First-principles data

Formula; Symmetry; Theory; Formation energy from the elements [eV per atom]
NaAlI4; I-4; PBEsol; -1.05